Simulation summary

Within r2SCAN+rVV10, La2O3-Ta2O5-Al2O3-HfO2 glass (25.7 mol% Ta2O5, 14.3 mol% Al2O3 and 9.5 mol% HfO2, balance La2O3) (remark: a learned potential made the glass) is found to have a mass density ρm of 6.556 g/cm3, a Young's modulus E of 87.4 GPa, an avg. CN of cations of 6.22, an average bond length of 2.273 angstrom and an energy of formation of -3.51 eV/atom.
Within r2SCAN+rVV10, SiO2-MgO glass (30 mol% MgO, balance SiO2) (remark: a learned potential made the glass) is found to have a mass density ρm of 2.571 g/cm3, a Young's modulus E of 82.0 GPa, an avg. CN of cations of 4.22, an average bond length of 1.760 angstrom and an energy of formation of -2.95 eV/atom.
SrO/Al2O3-doped HfO2 glass (11 mol% SrO and 10.5 mol% Al2O3) was studied in r2SCAN+rVV10 (remark: a learned potential made the glass), where its mass density ρm equals 7.971 g/cm3, its Young's modulus E equals 135 GPa, its avg. CN of cations equals 6.13, its average bond length equals 2.129 angstrom and its energy of formation equals -3.62 eV/atom.
La0.76Al0.12Si0.12O1.56 glass was studied in r2SCAN+rVV10 (remark: a learned potential made the glass), where its mass density ρm equals 5.687 g/cm3, its Young's modulus E equals 84.1 GPa, its avg. CN of cations equals 6.15, its average bond length equals 2.361 angstrom and its energy of formation equals -3.60 eV/atom.
Within r2SCAN+rVV10, amorphous Si16Sn8Se55S21 (remark: a learned potential made the glass) is found to have a mass density ρm of 3.541 g/cm3, a Young's modulus E of 11.3 GPa, a mean coordination number of 2.52, an average bond length of 2.333 angstrom and an energy of formation of -0.288 eV/atom.
Ta2O5-MgO-HfO2 glass (37 mol% Ta2O5 and 17.8 mol% HfO2, balance MgO) was studied in r2SCAN+rVV10 (remark: a learned potential made the glass), where its mass density ρm equals 7.110 g/cm3, its Young's modulus E equals 97.7 GPa, its avg. CN of cations equals 5.54, its average bond length equals 2.008 angstrom and its energy of formation equals -3.12 eV/atom.
MgO-HfO2-Al2O3 glass (42.9 mol% HfO2 and 13 mol% Al2O3, balance MgO) was studied in r2SCAN+rVV10 (remark: a learned potential made the glass), where its mass density ρm equals 6.126 g/cm3, its Young's modulus E equals 138 GPa, its avg. CN of cations equals 5.31, its average bond length equals 2.014 angstrom and its energy of formation equals -3.34 eV/atom.
amorphous Zr87La13 oxide was studied in r2SCAN+rVV10 (remark: a learned potential made the glass), where its mass density ρm equals 5.642 g/cm3, its Young's modulus E equals 127 GPa, its avg. CN of cations equals 6.57, its average bond length equals 2.186 angstrom and its energy of formation equals -3.69 eV/atom.
glassy B11Co60Si20Y9 was studied in r²SCAN (remark: a learned potential made the glass), where its mass density ρm equals 6.945 g/cm3, its mean coordination number equals 11.6, its average bond length equals 2.544 angstrom and its energy of formation equals -0.192 eV/atom.
Within r²SCAN, amorphous Ti55La27Nb18 (remark: a learned potential made the glass) is found to have a mass density ρm of 5.872 g/cm3, an average bond length of 3.141 angstrom and an energy of formation of 0.227 eV/atom.
Hf0.44Sc0.32Zr0.24OxNy glass (N/(N+O) = 0.11) was studied in r2SCAN+rVV10 (remark: a learned potential made the glass), where its mass density ρm equals 7.006 g/cm3, its Young's modulus E equals 149 GPa, its avg. CN of cations equals 6.16, its average bond length equals 2.121 angstrom and its energy of formation equals -3.50 eV/atom.
Nb2O5-La2O3-GeO2-Ga2O3 glass (23 mol% GeO2, 15.9 mol% La2O3 and 9.7 mol% Ga2O3, balance Nb2O5) was studied in r2SCAN+rVV10 (remark: a learned potential made the glass), where its mass density ρm equals 4.666 g/cm3, its Young's modulus E equals 69.1 GPa, its avg. CN of cations equals 5.59, its average bond length equals 2.072 angstrom and its energy of formation equals -2.81 eV/atom.
Si0.82Mg0.18OxNy glass (N/(N+O) = 0.09) was studied in a learned potential, where its ρ_mass equals 2.422 g/cm3, its number of atoms per unit volume equals 72.76 atoms/nm³ and its cation coordination number (average) equals 4.093.
Within r2SCAN+rVV10, Ga0.45Zn0.36In0.19O1.32 glass (remark: a learned potential made the glass) is found to have a mass density ρm of 5.772 g/cm3, a Young's modulus E of 106 GPa, an avg. CN of cations of 4.65, an average bond length of 1.985 angstrom and an energy of formation of -1.81 eV/atom.
Within r2SCAN+rVV10, amorphous Nb25Te75 oxide (remark: a learned potential made the glass) is found to have a mass density ρm of 5.274 g/cm3, a Young's modulus E of 52.6 GPa, an avg. CN of cations of 4.47, an average bond length of 1.966 angstrom and an energy of formation of -1.58 eV/atom.
Within r2SCAN+rVV10, Al2O3-MgO-La2O3-Nb2O5 glass (37.4 mol% MgO, 11.4 mol% La2O3 and 4.1 mol% Nb2O5, balance Al2O3) (remark: a learned potential made the glass) is found to have a mass density ρm of 3.818 g/cm3, a Young's modulus E of 118 GPa, an avg. CN of cations of 4.91, an average bond length of 2.002 angstrom and an energy of formation of -3.23 eV/atom.
amorphous Al51Si20Y15La14 oxide was studied in r2SCAN+rVV10 (remark: a learned potential made the glass), where its mass density ρm equals 3.899 g/cm3, its Young's modulus E equals 106 GPa, its avg. CN of cations equals 5.01, its average bond length equals 2.014 angstrom and its energy of formation equals -3.37 eV/atom.
Within r²SCAN, glassy B6Co30Fe58Hf6 (remark: a learned potential made the glass) is found to have a mass density ρm of 8.594 g/cm3, a mean coordination number of 12.4, an average bond length of 2.565 angstrom and an energy of formation of 0.0349 eV/atom.
Within r2SCAN+rVV10, Al0.87Si0.13O1.565 glass (remark: a learned potential made the glass) is found to have a mass density ρm of 3.057 g/cm3, a Young's modulus E of 143 GPa, an avg. CN of cations of 4.55, an average bond length of 1.793 angstrom and an energy of formation of -3.17 eV/atom.
amorphous Zn33Si30In29Hf8 oxide was studied in r2SCAN+rVV10 (remark: a learned potential made the glass), where its mass density ρm equals 5.316 g/cm3, its Young's modulus E equals 86.6 GPa, its avg. CN of cations equals 4.76, its average bond length equals 1.970 angstrom and its energy of formation equals -2.32 eV/atom.
Within r2SCAN+rVV10, Hf0.83Sr0.09Si0.08O1.91 glass (remark: a learned potential made the glass) is found to have a mass density ρm of 8.416 g/cm3, a Young's modulus E of 120 GPa, an avg. CN of cations of 6.21, an average bond length of 2.130 angstrom and an energy of formation of -3.65 eV/atom.
Within r2SCAN+rVV10, Ge28Sb24Se28Te20 glass (remark: a learned potential made the glass) is found to have a mass density ρm of 5.290 g/cm3, a Young's modulus E of 26.3 GPa, a mean coordination number of 2.88, an average bond length of 2.643 angstrom and an energy of formation of -0.0444 eV/atom.
glassy Si31Zr69 was studied in r²SCAN (remark: a learned potential made the glass), where its mass density ρm equals 5.889 g/cm3, its mean coordination number equals 12.0, its average bond length equals 3.071 angstrom and its energy of formation equals -0.514 eV/atom.
Within r2SCAN+rVV10, amorphous Si24Ge15Ag5Se56 (remark: a learned potential made the glass) is found to have a mass density ρm of 4.134 g/cm3, a Young's modulus E of 25.5 GPa, a mean coordination number of 2.99, an average bond length of 2.418 angstrom and an energy of formation of -0.242 eV/atom.